First-principles data

crystal, system, method, remark, result
"freestanding HfO2 membrane with (101) faces and 8 cation layers, derived from the centrosymmetric Pbcn polymorph", "indexed on a 4.9 × 5.7 × 5.2 Å cell, with 2 H2O taken up on each face per 41 Å² cell", PBEsol on r2SCAN+rVV10 geometries, the same calculation in r2SCAN+rVV10 missed its lab check; the bare film is only metastable, reaction energy per H2O taken up by the bare film (negative if exothermic) -1.633 eV
a free-standing (110) film of 6 cation layers cut from tetragonal (P42/nmc) Hf0.5Zr0.5O2, "indexed on a 3.6 × 3.6 × 5.2 Å cell, Hf and Zr in alternate planes, with 2 NH3 taken up on each face per 26 Å² cell", one-shot HSE06 on r2SCAN+rVV10 orbitals and geometries, not checked against measurements; the bare film is only metastable; it may have no barrier to the lower form; only metastable, reaction energy per NH3 taken up by the bare film (negative if exothermic) -0.633 eV
a free-standing (001) film of 6 cation layers cut from polar orthorhombic (Pca21) ZrO2, "polar axis c, with 2 HCl taken up on each face per 27 Å² cell, faces named by its polarization as cut", LDA on r2SCAN+rVV10 geometries, "not checked against measurements; the film left that phase as it relaxed, and what it became depends on the search; rough, as the bare film leaves this phase", reaction energy per HCl taken up by the bare film (negative if exothermic) -1.823 eV